GGA-PBEsol run on HfNbC₂ [P-3m1] finished: Debye temperature ΘD from the average sound velocity = 566.5 K
GGA-PBEsol run on TiTaCN [P3m1] finished: calculated E_gap = 0.00 eV